Calculated properties

When CsAc2F7 (space group Cmmm) is calculated with DFT (r2SCAN), the 5p orbital population per Cs atom (occupied states) is 5.9, the centre of gravity of the occupied Cs 5p states with respect to the top of the valence band is -4.79 eV, the 6d orbital population per Ac atom (occupied states) is 0.8, the centre of gravity of the occupied Ac 6d states with respect to the top of the valence band is -1.70 eV, the 5f orbital population per Ac atom (occupied states) is 0.4 and the centre of gravity of the occupied Ac 5f states with respect to the top of the valence band is -1.18 eV.
We ran DFT (r2SCAN) on Mg2ScO2(BO3) (space group Pbam) and found that its 3d orbital population per Sc atom (occupied states) is 1.2, its centre of gravity of the occupied Sc 3d states with respect to the top of the valence band is -2.24 eV, its 2p orbital population per B atom (occupied states) is 1.0, its centre of gravity of the occupied B 2p states with respect to the top of the valence band is -4.30 eV, its 2p orbital population per O atom (occupied states) is 5.2 and its centre of gravity of the occupied O 2p states with respect to the top of the valence band is -2.11 eV.
When K2CuMnSe4 (space group Fddd) is calculated with r2SCAN+rVV10, the 3p orbital population per K atom (occupied states) is 6.0, the band center ε_3p − EF of occupied K states is -13.77 eV, the 3d orbital population per Cu atom (occupied states) is 9.6, the band center ε_3d − EF of occupied Cu states is -2.49 eV, the 3d orbital population per Mn atom (occupied states) is 5.5 and the band center ε_3d − EF of occupied Mn states is -2.94 eV.
We ran r2SCAN+rVV10 on Sr3Mn2Cu2Sb4 (space group P-3m1) and found that its 5p orbital population per Sb atom (occupied states) is 4.6 and its centre of gravity of the occupied Sb 5p states with respect to the top of the valence band is -2.94 eV.
When Sr2NiH4 (space group Pmmn) is calculated with DFT (r2SCAN), the 3d orbital population per Ni atom (occupied states) is 9.1, the centre of gravity of the occupied Ni 3d states with respect to the top of the valence band is -1.25 eV, the 1s orbital population per H atom (occupied states) is 1.5 and the centre of gravity of the occupied H 1s states with respect to the top of the valence band is -4.40 eV.
We ran DFT (r2SCAN) on Sc2AlGe2 (space group Immm) and found that its 3d orbital population per Sc atom (occupied states) is 1.9, its band center ε_3d − EF of occupied Sc states is -1.65 eV, its 3p orbital population per Al atom (occupied states) is 2.3, its band center ε_3p − EF of occupied Al states is -3.84 eV, its 4s orbital population per Ge atom (occupied states) is 1.3 and its band center ε_4s − EF of occupied Ge states is -8.98 eV.
We ran DFT (r2SCAN) on Ti4N3 (space group R-3m) and found that its 3d orbital population per Ti atom (occupied states) is 2.6, its band center ε_3d − EF of occupied Ti states is -2.94 eV, its 2p orbital population per N atom (occupied states) is 4.2 and its band center ε_2p − EF of occupied N states is -5.45 eV.
We ran DFT (r2SCAN) on Sr3Pd3Au (space group C2/m) and found that its 4d orbital population per Pd atom (occupied states) is 9.7, its band center ε_4d − EF of occupied Pd states is -2.35 eV, its 5d orbital population per Au atom (occupied states) is 9.8 and its band center ε_5d − EF of occupied Au states is -4.57 eV.
We ran r2SCAN+U on CsNpV2O8 (space group C2/m) and found that its 3d orbital population per V atom (occupied states) is 2.9, its centre of gravity of the occupied V 3d states with respect to the top of the valence band is -3.80 eV, its 2p orbital population per O atom (occupied states) is 4.7 and its centre of gravity of the occupied O 2p states with respect to the top of the valence band is -2.91 eV.
When La5Bi3Br (space group P6_3/mcm) is calculated with r2SCAN+rVV10, the 5d orbital population per La atom (occupied states) is 2.2, the band center ε_5d − EF of occupied La states is -1.86 eV, the 4f orbital population per La atom (occupied states) is 0.1, the band center ε_4f − EF of occupied La states is -1.70 eV, the 6s orbital population per Bi atom (occupied states) is 1.6 and the band center ε_6s − EF of occupied Bi states is -10.92 eV.
When LuBi2O4I (space group P4/mmm) is calculated with DFT (r2SCAN), the 6p orbital population per Bi atom (occupied states) is 1.5, the centre of gravity of the occupied Bi 6p states with respect to the top of the valence band is -3.83 eV, the 2p orbital population per O atom (occupied states) is 5.0, the centre of gravity of the occupied O 2p states with respect to the top of the valence band is -2.92 eV, the 5p orbital population per I atom (occupied states) is 5.5 and the centre of gravity of the occupied I 5p states with respect to the top of the valence band is -1.58 eV.
When Y3Os (space group Pnma) is calculated with DFT (r2SCAN), the 4d orbital population per Y atom (occupied states) is 2.0, the band center ε_4d − EF of occupied Y states is -1.71 eV, the 5d orbital population per Os atom (occupied states) is 7.3 and the band center ε_5d − EF of occupied Os states is -2.09 eV.